Calculated properties

gas-phase ion-pair formation e⁻ + HfEtCl → HfEt⁺ (rearranged) + Cl⁻ + e⁻; CCSD(T)//ωB97X-D3(BJ) (remark: not checked against measurements; the spin-orbit correction may lower a closed shell slightly too much); Eth (thermochemical, 0 K) 8.16 eV